DFT results

Task: estimate the rev-vdW-DF2 result for the band of the umbrella of CH3 bonded to Si (2 modes per cell) at the reacting site after the step SiMe3* → SiMe2* + Me* (earlier: SiMe3(NMe2) dissociates at its bond to NMe2) on bare (111)-oriented Ir (A_cell = 1.0 nm²) (remark: not checked against measurements; the product may have lower forms).
Answer: integrated IR absorption intensity per cell, polarised along the surface normal 5.8 km/mol

Q: What does DFT (PBEsol) give for the band of the rock of CH3 bonded to O (4 modes per cell) at the reacting site after the step N-H* + SiPh(OMe)3 → N-SiPh(OMe)2* + MeOH on β-Si3N4(0001) (NH2: 6.0 nm⁻², NH: 6.0 nm⁻²) (A_cell = 1.5 nm²) (remark: not checked against measurements; the product may have lower forms; rough, from few k-points)?
A: The in-plane IR intensity per cell (x + y) is 160 km/mol.

Task: estimate the DFT (PBEsol) result for the band of the C-C stretch of CH bonded to two C and Hf (mixed with the rock of CH3 bonded to N; the lower in wavenumber of 2 such; one mode per cell) at the reacting site after the step HfCp(NMe2)3 → Hf(C5H5)(NMe2)2* + NMe2* on pristine Si(100) in the p(2×2) asymmetric-dimer structure (A_cell = 1.2 nm²) (remark: not checked against measurements; the product may have lower forms).
Answer: integrated IR absorption intensity per cell, polarised along the surface normal 0.2 km/mol

Q: What does rev-vdW-DF2 give for the band of the symmetric Si-C stretch of CH3 bonded to Ru and Si (one mode per cell) at the reacting site before the step Cl* + SiMe3* → SiMe3Cl (earlier: SiMe3Cl dissociates at its bond to Cl) on bare Ru(0001) (1.0 nm² cell) (remark: not checked against measurements)?
A: The integrated IR absorption intensity per cell, polarised along the surface normal is 0.8 km/mol.

Task: estimate the r2SCAN+rVV10 result for the band of the antisymmetric C-H stretch of CH3 bonded to Si (6 modes per cell) at the reacting site before the step O-SiMe3* + GaMe3 → O-GaMe2* + SiMe4 (earlier: SiMe3(NMe2) binds at O-H and loses NMe2 as HNMe2) on α-cristobalite SiO2(101) with 4.9 single silanols per nm² (1.6 nm² cell) (remark: not checked against measurements).
Answer: integrated IR absorption intensity per cell, polarised along the surface normal 16 km/mol

Q: What does rev-vdW-DF2 give for the band of the umbrella of CH3 bonded to Si (3 modes per cell) at the reacting site before the step O-SiMe3* + TiCl4 → O-TiCl3* + SiMe3Cl (earlier: SiMe3(NMe2) binds at O-H and loses NMe2 as HNMe2) on hydroxylated α-Al2O3(0001), with 15.3 bridging OH per nm² (1.4 nm² cell) (remark: not checked against measurements)?
A: The integrated IR absorption intensity per cell, polarised along the surface normal is 28 km/mol.

Task: estimate the rev-vdW-DF2 result for the band of the C-H stretch of CH3 bonded to three Mo (the highest in wavenumber of 3 such; one mode per cell) at the reacting site after the step InMe3 → InMe2* + Me* on bare Mo(110) (1.1 nm² cell) (remark: not checked against measurements; the product may have lower forms).
Answer: integrated IR absorption intensity per cell, polarised along the surface normal 0.3 km/mol

Task: estimate the r2SCAN+rVV10 result for the band of the In-O stretch of O bonded to two Ga and In (mixed with the Ga-O stretch of O bonded to two Ga and In; skeletal bend at Ga bonded to five O; one mode per cell) at the reacting site before the step O-GaMe2* + H2O → O-GaMe(OH)* + CH4 (earlier: GaMe3 binds at O-H and loses Me as CH4) on amorphous InGaZnO4 surface model (OH coverage = 6.9 nm⁻²) (A_cell = 1.2 nm²) (remark: not checked against measurements; one small patch, and a learned potential made the glass).
Answer: integrated IR absorption intensity per cell, polarised along the surface normal 110 km/mol

Q: What does r2SCAN+rVV10 give for the band of the C-C stretch of CH bonded to two C and Hf (mixed with the bend of CH bonded to two C and Hf; the higher in wavenumber of 2 such; 4 modes per cell) at the reacting site after the step O-H* + HfCp2Cl2 → O-Hf(C5H5)2Cl* + HCl on HfO2(-111) (monoclinic, hydroxylated, terminal OH 2.3/nm², bridging OH 2.3/nm²) (A_cell = 1.3 nm²) (remark: not checked against measurements; the product may have lower forms)?
A: The integrated IR absorption intensity per cell, polarised along the surface normal is 0.5 km/mol.

Task: estimate the DFT (PBEsol) result for the band of the bend of NH bonded to Al and Hf (mixed with the rock of NH2 bonded to Al; the lower in wavenumber of 2 such; one mode per cell) at the reacting site after the step N-H* + Hf(NMe2)4 → N-Hf(NMe2)3* + HNMe2 on (10-10) face of AlN whose topmost Al atoms each carry one NH2 and whose topmost N atoms each carry one H (A_cell = 0.9 nm²) (remark: not checked against measurements; the product may have lower forms).
Answer: integrated IR absorption intensity per cell, polarised along the surface normal 1.9 km/mol

Task: estimate the DFT (PBEsol) result for the band of the antisymmetric Hf-Cl stretch of Cl bonded to Hf (one mode per cell) at the reacting site after the step HfCl4 → HfCl3* + Cl* on bare InAs(110) surface with no adsorbates (A_cell = 1.6 nm²) (remark: not checked against measurements; the product may have lower forms).
Answer: integrated IR absorption intensity per cell, polarised along the surface normal 0.0 km/mol

Q: What does DFT (PBEsol) give for the band of the wag of BH2 bonded to two Si (one mode per cell) at the reacting site after the step B2H6(g) → BH3* + BH3(g) (at the two atoms of one dimer (bare Si and bare Si)) on otherwise H-saturated 2×1 Si0.25Ge0.75(001) surface (A_cell = 2.5 nm²) (remark: not checked against measurements; the product may have lower forms; rough, from few k-points)?
A: The in-plane IR intensity per cell (x + y) is 23 km/mol.